Mn$_{4}$GeSiC$_{2}$ in P$\bar{6}$m2 by r2SCAN -> manganese 3d occupation number per atom 5.7, E$_{F}$-referenced center of mass of the occupied Mn 3d partial DOS -2.97 eV, germanium 4s occupation number per atom 1.5, E$_{F}$-referenced center of mass of the occupied Ge 4s partial DOS -9.46 eV, germanium 4p occupation number per atom 2.9, E$_{F}$-referenced center of mass of the occupied Ge 4p partial DOS -4.46 eV
filled skutterudite TbFe4P12 by r2SCAN -> imaginary part of the interband dielectric function at 3 eV 17, imaginary part of the interband dielectric function at 5 eV 20
Ca$_{6}$ZnAl$_{2}$ in Immm by r2SCAN -> atomic volume 32.1 Å^3/atom
TiW in I4/mmm by r2SCAN -> imaginary part of the interband dielectric function at 3 eV 17, imaginary part of the interband dielectric function at 5 eV 18
Sc2MnCo3 in P63/mmc by r2SCAN -> Bader volume averaged over Sc sites 11.0 Å3, Bader volume averaged over Mn sites 15.2 Å3, Bader volume averaged over Co sites 16.3 Å3
Ba$_{2}$ScHfSe$_{6}$ in Fm$\bar{3}$m by r2SCAN+rVV10 -> modulus of rigidity 30.0 GPa, E 77.6 GPa, negative ratio of transverse to axial strain 0.29, mass per unit volume 5.74 g/cc, bulk modulus of elasticity 62.2 GPa, universal anisotropy index (5G_V/G$_{R}$ + K$_{V}$/K$_{R}$ − 6) 0.69
AgMgNiF$_{6}$ in C2/c by r2SCAN+U -> Ag magnetic moment -0.58 μB, Ni magnetic moment 1.69 μB
Fe$_{2}$SnCl$_{8}$ in C2/m by r2SCAN+U+rVV10 -> Bader volume averaged over Fe sites 11.3 Å3, Bader volume averaged over Sn sites 21.9 Å3, Bader volume averaged over Cl sites 32.4 Å3
Pu$_{2}$OSeBr$_{2}$ in Pmc2$_{1}$ by r2SCAN+rVV10 -> m*$_{h}$,a 6.3 mₑ, hole effective mass along the c axis 16 mₑ
TlRuV$_{2}$O$_{8}$ in C2/m by r2SCAN -> m$_{e}$*[100] 1.1 mₑ, electron mass parallel to the b-axis 1.9 mₑ
Zr$_{2}$Ni$_{3}$Si in R$\bar{3}$m by r2SCAN -> electronic DOS at the Fermi energy 0.86 per eV per atom
NaPb$_{2}$MnCl$_{8}$ in P2/m by r2SCAN+U+rVV10 -> plasma frequency 1.47 eV, RMS Fermi velocity 3.44 ×10⁵ m/s, product of resistivity and mean free path 79.5 ×10⁻¹⁶ Ω m², lowest plasma frequency ω$_{p}$ 0.44 eV, ħω_p (max) 2.17 eV, figure of merit ρλ along the optimal transport axis 38.1 ×10⁻¹⁶ Ω m²